indium gallium selenide InGaSe2, sheet, +3.2% uniaxial strain along a shortest lattice vector by DFT-PBEsol (remark: doubtful) => ionization potential 5.8 eV